DFT results

formula & symmetry & theory & net magnetic moment μ [μ_B/atom] \\
\hline
monoclinic NiRb3Cl5 & C2/m & r2SCAN+U & 0.00 \\